Computed values

* K4MgBr6 (space group R-3c): r²SCAN+rVV10 ΔEf -1.92 eV per atom
* tetragonal La₂CoCu (space group P4/mmm, tetragonal): r2SCAN ΔEf -0.03 eV per atom
* tetragonal La₂Ni₄AlP₃ (space group P4̄m2, tetragonal): r2SCAN ΔEf -0.98 eV per atom
* orthorhombic Rh₂In (space group Pnma, orthorhombic): r2SCAN ΔEf -0.25 eV per atom
* tetragonal BaSrRh₂Ge₂ (space group P4mm, tetragonal): r²SCAN+rVV10 ΔEf -0.75 eV per atom
* tetragonal Ca₂Cu₃AuAl₄ (space group P4̄m2, tetragonal): r2SCAN ΔEf -0.37 eV per atom
* rhombohedral SrHTe (space group R3m, rhombohedral): r²SCAN+rVV10 ΔEf -1.31 eV per atom
* tetragonal indium(III) phosphate (InPO₄) (space group I4̄, tetragonal): r2SCAN ΔEf -2.13 eV per atom
* Ca3Ti2Si4O14 (space group C2/c): r²SCAN+U ΔEf -3.27 eV per atom
* monoclinic Y₆GeSi₂S₃ (space group C2/m, monoclinic): r2SCAN ΔEf -1.62 eV per atom
* tetragonal TiV₂Al₂ (space group P4/mbm, tetragonal): r2SCAN ΔEf -0.19 eV per atom
* cubic CaThRh₄ (space group F4̄3m, cubic): r2SCAN ΔEf -0.68 eV per atom
* monoclinic BaCaCuS₃ (space group C2/m, monoclinic): r2SCAN ΔEf -1.66 eV per atom
* tetragonal CaYPd₂ (space group P4/mmm, tetragonal): r2SCAN ΔEf -0.78 eV per atom
* trigonal Rb₃PaU₂O₉ (space group P3̄m1, trigonal): r2SCAN ΔEf -3.24 eV per atom
* monoclinic Co₂TiSe₃ (space group P2₁/m, monoclinic): r²SCAN+rVV10 ΔEf -0.67 eV per atom
* triclinic Pr₂MoB₂O₉ (space group P1̄, triclinic): r2SCAN ΔEf -2.97 eV per atom
* NASICON-type PbZr₄(PO₄)₆: r2SCAN ΔEf -2.89 eV per atom
* cubic Ru₂GaSn (space group Fm3̄m, cubic): r2SCAN ΔEf -0.21 eV per atom
* orthorhombic CaYNi₂Si₄ (space group Amm2, orthorhombic): r2SCAN ΔEf -0.74 eV per atom
* Pd2Au (space group Immm): r2SCAN ΔEf -0.06 eV per atom
* hexagonal YAuGe (space group P6̄2m, hexagonal): r2SCAN ΔEf -0.89 eV per atom
* AgSeF6 (space group Fm-3m): r2SCAN ΔEf -1.55 eV per atom
* orthorhombic La₆Pd₅Ag (space group Immm, orthorhombic): r2SCAN ΔEf -0.68 eV per atom